Task: estimate the a learned potential, on slabs that it relaxed and DFT didn't result for Ca6ZrS8 (Fm-3m).
Answer: mean surface energy of the equilibrium shape, from slabs that a learned potential relaxed and DFT didn't 0.61 J/m², share of the equilibrium shape on its main form of face, from slabs that a learned potential relaxed and DFT didn't 100 %, flatness of the equilibrium shape, from slabs that a learned potential relaxed and DFT didn't 1, elongation of the equilibrium shape, from slabs that a learned potential relaxed and DFT didn't 1 and sphericity of the equilibrium shape, from slabs that a learned potential relaxed and DFT didn't 0.81

Task: estimate the a learned potential, on slabs that it relaxed and DFT didn't result for MoO(PO4) (Cc).
Answer: mean surface energy of the equilibrium shape, from slabs that a learned potential relaxed and DFT didn't 1.23 J/m², share of the equilibrium shape on its main form of face, from slabs that a learned potential relaxed and DFT didn't 31 %, flatness of the equilibrium shape, from slabs that a learned potential relaxed and DFT didn't 1.04, elongation of the equilibrium shape, from slabs that a learned potential relaxed and DFT didn't 1.3 and sphericity of the equilibrium shape, from slabs that a learned potential relaxed and DFT didn't 0.94

Q: What does a learned potential, on slabs that it relaxed and DFT didn't give for triclinic CaSi2O5?
A: The mean surface energy of the equilibrium shape, from slabs that a learned potential relaxed and DFT didn't is 1.17 J/m², the share of the equilibrium shape on its main form of face, from slabs that a learned potential relaxed and DFT didn't is 29 %, the flatness of the equilibrium shape, from slabs that a learned potential relaxed and DFT didn't is 1.377, the elongation of the equilibrium shape, from slabs that a learned potential relaxed and DFT didn't is 1.11 and the sphericity of the equilibrium shape, from slabs that a learned potential relaxed and DFT didn't is 0.89.

Q: What does a learned potential, on slabs that it relaxed and DFT didn't give for NdCr2Ge2N (P4/mmm)?
A: The mean surface energy of the equilibrium shape, from slabs that a learned potential relaxed and DFT didn't is 1.56 J/m², the share of the equilibrium shape on its main form of face, from slabs that a learned potential relaxed and DFT didn't is 29 %, the flatness of the equilibrium shape, from slabs that a learned potential relaxed and DFT didn't is 1.223, the elongation of the equilibrium shape, from slabs that a learned potential relaxed and DFT didn't is 1 and the sphericity of the equilibrium shape, from slabs that a learned potential relaxed and DFT didn't is 0.96.

Q: What does a learned potential, on slabs that it relaxed and DFT didn't give for Zr5Ge3 (P63/mcm)?
A: The mean surface energy of the equilibrium shape, from slabs that a learned potential relaxed and DFT didn't is 2.10 J/m², the share of the equilibrium shape on its main form of face, from slabs that a learned potential relaxed and DFT didn't is 31 %, the flatness of the equilibrium shape, from slabs that a learned potential relaxed and DFT didn't is 1.122, the elongation of the equilibrium shape, from slabs that a learned potential relaxed and DFT didn't is 1 and the sphericity of the equilibrium shape, from slabs that a learned potential relaxed and DFT didn't is 0.97.

Q: What does a learned potential, on slabs that it relaxed and DFT didn't give for CsBa2Nb3O10 (P4/mmm)?
A: The mean surface energy of the equilibrium shape, from slabs that a learned potential relaxed and DFT didn't is 0.604 J/m², the share of the equilibrium shape on its main form of face, from slabs that a learned potential relaxed and DFT didn't is 57 %, the flatness of the equilibrium shape, from slabs that a learned potential relaxed and DFT didn't is 2.7, the elongation of the equilibrium shape, from slabs that a learned potential relaxed and DFT didn't is 1 and the sphericity of the equilibrium shape, from slabs that a learned potential relaxed and DFT didn't is 0.77.

Task: estimate the a learned potential, on slabs that it relaxed and DFT didn't result for Ba3(AsO4)2 (R-3m).
Answer: mean surface energy of the equilibrium shape, from slabs that a learned potential relaxed and DFT didn't 0.77 J/m², share of the equilibrium shape on its main form of face, from slabs that a learned potential relaxed and DFT didn't 22 %, flatness of the equilibrium shape, from slabs that a learned potential relaxed and DFT didn't 1.23, elongation of the equilibrium shape, from slabs that a learned potential relaxed and DFT didn't 1 and sphericity of the equilibrium shape, from slabs that a learned potential relaxed and DFT didn't 0.96

Task: estimate the a learned potential, on slabs that it relaxed and DFT didn't result for BiMg2VO6 (Cmcm) (face: (0 1 0)).
Answer: mean surface energy of the equilibrium shape, from slabs that a learned potential relaxed and DFT didn't 0.93 J/m², share of the equilibrium shape on its main form of face, from slabs that a learned potential relaxed and DFT didn't 32 %, flatness of the equilibrium shape, from slabs that a learned potential relaxed and DFT didn't 1.074, elongation of the equilibrium shape, from slabs that a learned potential relaxed and DFT didn't 1.2, sphericity of the equilibrium shape, from slabs that a learned potential relaxed and DFT didn't 0.94 and share of the equilibrium shape on {010}, from slabs that a learned potential relaxed and DFT didn't 0.00 %

Q: What does a learned potential, on slabs that it relaxed and DFT didn't give for Hf3SnO8 (P2)?
A: The mean surface energy of the equilibrium shape, from slabs that a learned potential relaxed and DFT didn't is 1.74 J/m², the share of the equilibrium shape on its main form of face, from slabs that a learned potential relaxed and DFT didn't is 30 %, the flatness of the equilibrium shape, from slabs that a learned potential relaxed and DFT didn't is 1.1, the elongation of the equilibrium shape, from slabs that a learned potential relaxed and DFT didn't is 1.03 and the sphericity of the equilibrium shape, from slabs that a learned potential relaxed and DFT didn't is 0.94.

Task: estimate the a learned potential, on slabs that it relaxed and DFT didn't result for Ti3GeN2 (P63/mmc).
Answer: mean surface energy of the equilibrium shape, from slabs that a learned potential relaxed and DFT didn't 2.18 J/m², share of the equilibrium shape on its main form of face, from slabs that a learned potential relaxed and DFT didn't 34 %, flatness of the equilibrium shape, from slabs that a learned potential relaxed and DFT didn't 1, elongation of the equilibrium shape, from slabs that a learned potential relaxed and DFT didn't 1.34 and sphericity of the equilibrium shape, from slabs that a learned potential relaxed and DFT didn't 0.94

Task: estimate the a learned potential, on slabs that it relaxed and DFT didn't result for ZrNbN2 (P4/mmm) (face: (0 0 1)).
Answer: mean surface energy of the equilibrium shape, from slabs that a learned potential relaxed and DFT didn't 1.84 J/m², share of the equilibrium shape on its main form of face, from slabs that a learned potential relaxed and DFT didn't 64 %, flatness of the equilibrium shape, from slabs that a learned potential relaxed and DFT didn't 1, elongation of the equilibrium shape, from slabs that a learned potential relaxed and DFT didn't 1.04, sphericity of the equilibrium shape, from slabs that a learned potential relaxed and DFT didn't 0.82 and share of the equilibrium shape on {001}, from slabs that a learned potential relaxed and DFT didn't 31 %

Q: What does a learned potential, on slabs that it relaxed and DFT didn't give for Sr3Mn2O7 (I4/mmm) (face: (0 0 1))?
A: The mean surface energy of the equilibrium shape, from slabs that a learned potential relaxed and DFT didn't is 1.00 J/m², the share of the equilibrium shape on its main form of face, from slabs that a learned potential relaxed and DFT didn't is 45 %, the flatness of the equilibrium shape, from slabs that a learned potential relaxed and DFT didn't is 1.48, the elongation of the equilibrium shape, from slabs that a learned potential relaxed and DFT didn't is 1, the sphericity of the equilibrium shape, from slabs that a learned potential relaxed and DFT didn't is 0.84 and the share of the equilibrium shape on {001}, from slabs that a learned potential relaxed and DFT didn't is 45.4 %.